Simulation summary

Formula & System & Functional & Remark & BE(O 1s) relative to E$_{vac}$ of the surface prior to adsorption (single-line experimental calibration) [eV] & O 1s core-level shift with respect to the substrate line [eV] & Initial-state part of BE(O 1s) − BE(substrate O 1s) [eV] & ΔBE_final(O 1s) vs. substrate peak [eV] \\
\hline
α-cristobalite SiO$_2$(101) surface with 4.9 single silanol groups per nm² & surface O atom (bonded to Si, and to Mg of the adsorbate; 0.3 Å below the adsorbate-free surface's top heavy atom) beside the adsorbed product of the step O-Mg(C5H5)* + H2O → O-Mg(OH)* + CpH (earlier: MgCp2 binds at O-H and loses Cp as CpH), adsorbate coverage of 0.61 per nm² & r2SCAN ΔSCF on r2SCAN+rVV10 geometries & its lab check passed, but had no case like this; the product may have lower forms & 535.94 & -2.03 & -1.94 & -0.09 \\
F-terminated m-HfO$_2$(-111) (18.3 F nm⁻²) & O atom (bonded to Mo, and to Hf of the surface) of intact adsorbed MoO2Cl2, adsorbate coverage of 0.76 per nm² & r2SCAN ΔSCF on r2SCAN+rVV10 geometries & its lab check passed, but had no case like this; the surface is metastable, as it has a lower form; a bond of the surface opens & 538.19 & 0.35 & 0.51 & -0.16 \\